Computed values

Crystal, Space group, Theory, Share of the lattice thermal conductivity that is tunnelling between modes at 300 K by the Boltzmann equation in r2SCAN [%], Ratio of the best direction's lattice thermal conductivity to the worst's at 300 K by the Boltzmann equation in r2SCAN, Lattice thermal conductivity in its worst direction at 300 K by the Boltzmann equation in r2SCAN [W/(m K)], "Mean width of the phonons, as a share of their frequency, at 300 K by the Boltzmann equation in r2SCAN [%]", Mean lattice thermal conductivity at 300 K by the Boltzmann equation in r2SCAN [W/(m K)]
InMg2LiTe4, "I-42m, No. 121", Boltzmann equation in r2SCAN+rVV10, 1.04, 1.21, 5.50, 1.19, 5.88